Computed values

HISS gives Be4SO3 (Amm2) (-1% biaxial strain in the (001) plane) a calculated band gap of 4.86 eV.